DFT results

## monoclinic YClBr$_2$ (C2/m, #12), 2D sheet, 2L
LDA results
calculated lowest direct band-gap energy E$_{dir}$: 3.879 eV

## trirutile Cr$_2$WO$_6$(100) slab, 6.8 Å slab
PBEsol results
remark: not the ground state
calculated electronic band gap: 0.00 eV

## monoclinic CsTlTeSe$_2$ (C2/m, #12)
MACE-MPA-0+D3(BJ) (machine-learned potential) results
lowest zone-center optical phonon frequency (negative if imaginary): 18.84 cm-1

## trigonal Y$_2$ZrRh$_3$(10$\bar{1}$0) slab (P$\bar{3}$m1, #164), 16.3 Å slab
MS-B86bl results
density of electronic states g(E) within roughly 0.2 eV on either side of the Fermi level: 0.523 states/eV per atom

## hexagonal Cs$_3$PoSe (P$\bar{6}$, #174)
PBEsol results
calculated widest gap in the density of states around E$_F$: 0.920 eV
calculated E$_{gap}$ (HOMO-LUMO): 0.920 eV

## Ba2ZnHg3Al2Ge2 (C2)
PBEsol results
volume: 23.6 Å3/atom

## trigonal Ni$_7$PtSn$_8$ (P$\bar{3}$m1, #164)
r²SCAN results
density of electronic states g(E) within roughly 0.4 eV on either side of the Fermi level: 0.439 states/eV per atom
mixing energy relative to PtSn and NiSn in the P63/mmc structure: 0.072 meV atom⁻¹

## tetragonal Pd$_4$SiP (I4$_1$/amd, #141)
PET-MAD-S 1.6 (machine-learned potential) results
C44: 51.06 GPa
ν$_{VRH}$: 0.358
aggregate compressional wave velocity V$_P$: 4.744 km/s
aggregate shear-wave velocity V$_S$: 2.231 km/s
Debye characteristic temperature from elastic data: 301.3 K

## MnCo2Ga4 (P4/mmm)
r²SCAN+rVV10 results
density of electronic states g(E) within roughly 0.4 eV on either side of the Fermi level: 0.457 states/eV per atom
maximum spin magnetic moment on a single atom: 3.321 Bohr magnetons

## monoclinic KH$_3$Cu$_2$P$_2$O$_8$F$_2$ (C2/m, #12), neutral oxygen monovacancy (V$_{O}$) (site 2 of 3), 36-atom supercell, referenced to the pure elements
r²SCAN+D3(BJ) results
formation energy: 4.31 eV

## tetragonal CuCoAs (P4/nmm, #129), tin substituting for arsenic (Sn$_{As}$), 1/8 substitution
PBEsol+DMFT results
largest persistent d-electron local moment in the paramagnet: 0.220 Bohr magnetons
largest instantaneous d-shell magnetic moment: 1.406 Bohr magnetons

## ZrHf2S (Cmcm)
r²SCAN results
Debye characteristic temperature from elastic data: 305.6 K

## CaNiGe (P4/nmm)
HSE06 results
density of electronic states g(E) within roughly 0.4 eV on either side of the Fermi level: 0.524 states/eV per atom

## monoclinic Hg$_3$S$_2$Se(010) slab (Cc, #9), 19.0 Å slab
HSE06 results
VBM depth below vacuum: 5.90 eV

## hexagonal La$_3$Pd$_2$CuAl$_3$ (P$\bar{6}$2m, #189)
OFR2 results
remark: doubtful: it includes the strain energy of another functional's geometry
E$_{form}$: -0.69 eV per atom

## zinc-blende ZnS (F-43m)
PBE0 results
calculated widest gap in the density of states around E$_F$: 4.037 eV
calculated E$_{gap}$ (HOMO-LUMO): 4.037 eV
measured: band gap = 3.7 eV (zinc blende)